{"compound": "amorphous InGaZnO4", "system": "O atom (bonded to 3 In and 1 Zn; 2.65 Å from the defect) at an O vacancy holding one H (charge +1; as H on metal; the missing O was bonded to 3 In and 1 Ga; nearest metals In at 2.1 Å, In at 2.2 Å, Ga at 2.3 Å, In at 2.3 Å and Ga at 3.3 Å)", "method": "DFT (r2SCAN)", "remark": "such values missed their lab check; a learned potential made the glass", "quadrupole coupling C_Q of ¹⁷O [MHz]": 4.34, "field-gradient asymmetry η": 0.47}